Simulation summary

compound & symmetry & case & theory & remark & result \\
\hline
trigonal MgHgSe2 & P3m1, No. 156 & -2.25% [1-100] uniaxial strain & SevenNet-l3i5 (machine-learned potential) & without LO-TO splitting & top optical phonon 254 cm⁻¹ \\
RuCo & R-3m & - & PBEsol & not the ground state; doubtful & spin polarisation near the Fermi level 2.72 %; largest spin moment on one atom 0.618 μB \\